bare NiAl(110), ordered monolayer of the phosphonic acid C11H23O3P (R-PO(OH)2 → RPO3H* + ½ H2, R = undec-10-enyl), 4.33 molecules per nm², 1 per cell by rev-vdW-DF2 (remark: this kind of calculation missed its lab check) => molecular layer thickness, taken as the vertical distance from the uncoated surface's top atom to the layer's top atom, H not counted 14.3 angstrom